Formula, Space group, Theory, Result
K2LiCoF6, No. 71, r2SCAN+U shifted to the HSE06 gap, "photon energy hν at the 10 per micron onset of direct absorption 5.07 eV; linear absorption coefficient (direct transitions, 589 nm) 0.00 per μm; theoretical maximum power conversion efficiency of a 0.5 μm thick solar cell from direct absorption 0.0 %"
C12H32Au2Cl8N2O6, No. 2, r2SCAN+rVV10, formation energy -0.46 eV per atom